fully strained (unrelaxed in-plane) epitaxial Nb layer on V(100) by rev-vdW-DF2 (remark: the same calculation in r2SCAN+rVV10 missed its lab check on wetting; a layer relaxed to another structure in this method) -> energy per atom to bury the first monolayer beneath the top substrate layer 0.60 eV
reaction AlH(Cp)* → AlH* + (Cp)* on Al-terminated Al3Ti(110) by RPBE//rev-vdW-DF2 (remark: the saddle has no imaginary mode on a rigid slab) -> E<sub>TS</sub> − E<sub>IS</sub>, with the adsorbed reactant as initial state 0.62 eV
melt-quenched amorphous InGaZnO<sub>4</sub> (quench rate 270 K/ps), O atom (bonded to 1 In, 1 Ga and 2 Zn at 1.87 to 2.16 Å), non-defective cell, melt-quench realization 1 by LAK on r2SCAN geometries (remark: such values missed their lab check; a learned potential made the glass; the sign means little, as η is near 1) -> ¹⁷O C_Q 3.19 MHz
reaction TiCl<sub>2</sub>(NH<sub>2</sub>)⁺(g) → TiCl(NH<sub>2</sub>)⁺(g) + Cl(g) by ωB97M-V//ωB97X-D3(BJ) (remark: not checked against measurements) -> dissociation energy at 0 K 3.70 eV
amorphous multicomponent oxide with In, Ga and Zn cations in a mole ratio of 4:2:3, In atom (bonded to 5 O at 2.08 to 2.22 Å), non-defective cell, melt-quench realization 1 by DFT (r2SCAN) (remark: such values missed their lab check, which had only other elements; a learned potential made the glass; the sign means little, as η is near 1) -> ¹¹⁵In NQCC (C_Q) 153 MHz, asymmetry parameter of the nuclear quadrupole interaction 0.90
gaseous Fe(CO)(NO), name: carbonyl(nitrosyl)iron by binary-encounter-Bethe (BEB) theory on Hartree-Fock orbitals with an ωB97M-V threshold (remark: not checked against measurements; its ionization threshold is unsure; Hartree-Fock's electronic state may differ from DFT's; spin-contaminated) -> total electron-impact ionization cross section at the peak 8.36 Å², incident electron energy at maximum ionization cross section 99 eV
Nb5GaSn2 (space group I4/mcm), r2SCAN structure by PBEsol + Boltzmann transport with a constant mean free path (remark: the same calculation in r2SCAN missed its lab check) -> low-field ordinary Hall constant at 295 K for a field applied along the a direction (positive if hole-like) 0.144 ×10⁻¹⁰ m³/C, ordinary weak-field Hall coefficient at 295 K with the field along the c axis (negative for electron-like carriers) -6.16 ×10⁻¹⁰ m³/C, orientationally averaged weak-field ordinary Hall coefficient at 295 K -1.96 ×10⁻¹⁰ m³/C
C–C scission step star-C4* → CCC* + C* on the Al-terminated (100) facet of RuAl, star-C4: three bare carbon atoms around a fourth by harmonic transition-state theory on RPBE//rev-vdW-DF2 -> log₁₀ of the forward rate constant k<sub>f</sub> (s⁻¹) at 200 °C 11.6, log₁₀ of the forward rate constant k<sub>f</sub> (s⁻¹) at 300 °C 11.9, log₁₀ of the forward rate constant k<sub>f</sub> (s⁻¹) at 400 °C 12.1, 300 °C reverse rate constant per site at unit coverages, log10(k/s⁻¹) -4.7
bare TiN(100), ordered monolayer of the sulfonic acid C12H26O3S (R-SO3H → RSO3* + ½ H2, R = dodecyl), 4.48 molecules per nm², 2 per cell by rev-vdW-DF2 (remark: not checked against measurements) -> reaction energy per molecule relative to the uncoated surface and gas-phase molecules (negative = favorable) -3.55 eV, grafting energy per unit area from the vapour onto the ungrafted surface (negative = favourable) -15.9 eV/nm², Φ<sub>bare</sub> 3.19 eV
amorphous HfO2 with 6.7 OH per nm², reaction C3H9Si* + H2O → C3H10OSi + H* at a full inhibitor layer of methoxytrimethylsilane (bound by SiMe3(OMe) + H* → SiC3H9* + CH4O; 2.5 per nm²), 1.19 nm² cell by HSE06-D3(BJ)//r2SCAN+rVV10 (remark: r2SCAN+rVV10 missed its lab check on layers' densities and losses; one patch of a glass that a learned potential made) -> activation barrier from the adsorbed state 2.09 eV, E<sub>TS</sub> − E(separated reactants) 1.21 eV, E(adsorbed products) − E(separated reactants) -0.21 eV, overall reaction energy, separated reactants to separated products 0.58 eV, desorption energy of the gaseous by-product 0.79 eV
SiO<sub>2</sub> on strain-relaxed Si<sub>0.25</sub>Ge<sub>0.75</sub>(001), Si atom (bonded to 4 O at 1.61 to 1.64 Å; 1.4 Å into the amorphous SiO2 from the interface) in a stack by HSE06 ΔSCF (remark: atoms' shifts narrowly missed their lab check; one small model of the interface; the alloy is an ordered stand-in; the frozen core made Si's shifts 12% too large in test molecules; includes this model's interface dipole) -> Si 2p BE shift (reference: mean peak position inside the Si<sub>0.25</sub>Ge<sub>0.75</sub>) 3.43 eV
thin melt-and-quench SiO<sub>2</sub> overlayer on the (110) surface of CsCl-type RuSi, layer areal density 37 atoms/nm², average of 2 samples, 96 Å² in-plane cell by PBEsol + Boltzmann transport (remark: the same calculation in r2SCAN missed its lab check on pure metals; a learned potential made the layer; a wider cell would probably scatter more) -> complement of the specularity parameter, 1 - p (0 for specular scattering) 0.523, dρ/d(1/t) per surface in the thick-film limit, averaged over transport directions 16.23 μΩ cm nm, resistivity size-effect coefficient per surface, Δρ × t, thick-film limit, transport along [001] 13.63 μΩ cm nm, resistivity size-effect coefficient per surface, Δρ × t, thick-film limit, transport along [1-10] 18.83 μΩ cm nm
coincidence interface of NiAl(110) with N-terminated wurtzite AlN(000-1), 8:11 lattice match, 12.4° rotation, strains of 3.7% and -2.7% in AlN by r2SCAN+rVV10 (remark: the same calculation in r2SCAN missed its lab check; an idealized interface; the partner is strained, as a thick film wouldn't be; a lower structure may exist) -> ideal work of separation, with no transfer of interfacial atoms between the faces 4.39 J/m2
perovskite CaTiO3 with 2 Zr for Ti in 8 formula units, one quasi-random cell, stress-free, space group P21, pseudocubic axes a ≤ b ≤ c by DFT (LDA) (remark: not checked against measurements; functionals give different space groups) -> lattice parameter a 3.814 Å, lattice constant b 3.817 Å, lattice parameter c 3.822 Å, cell volume per formula unit 55.62 Å³, mean interoctahedral B–X–B bond angle 150.3 °, max. cell-angle deviation from 90° 1.5 °
gaseous CoF2Cl, name: chlorodifluorocobalt by binary-encounter-Bethe (BEB) theory on Hartree-Fock orbitals with an ωB97M-V threshold (remark: not checked against measurements; Hartree-Fock's electronic state may differ from DFT's) -> 15 eV total electron ionisation (EI) cross-section 0.283 Å², 20 eV total electron ionisation (EI) cross-section 1.44 Å², 30 eV total electron ionisation (EI) cross-section 3.67 Å², 50 eV total electron ionisation (EI) cross-section 5.95 Å², 70 eV total electron ionisation (EI) cross-section 6.79 Å², 100 eV total electron ionisation (EI) cross-section 7.06 Å²
silicon (Si), point defect La<sub>i</sub>, at the global minimum of its migration energy profile by DFT-PBEsol (remark: the same calculation in r2SCAN missed its lab check) -> ΔV<sub>rel</sub> (q = +3, E<sub>F</sub> = E<sub>V</sub>) 37.0 Å³, relaxation volume in charge state +3 with the Fermi level at the conduction band minimum 28.0 Å³